According to r2SCAN, harmonic, SrY2O4 [Pnma] (element: Sr) has an RMS displacement of Sr along one axis at 298 K (r2SCAN) of 0.08 Å.